First-principles data

C-substituted GaAlAs2 (P-4m2, 3.12% of As atoms replaced, dopant density 6.8×10²⁰ cm⁻³), chemically ordered alloy, periodic neutral impurities, r2SCAN lattice of the undoped host, spin-orbit coupling neglected by TASK on r²SCAN geometries (remark: not checked against measurements) → energy of the zone-centre electron valley measured from the conduction-band edge, without doping 0.160 eV, Gamma-valley energy shift with respect to the CB edge due to doping -0.065 eV, energy of the conduction valley at 0.94 along Γ→M above the CBM, undoped host 0.352 eV, doping-induced change in the energy of the electron valley at 0.94 along the Γ→M line above the conduction band edge 0.029 eV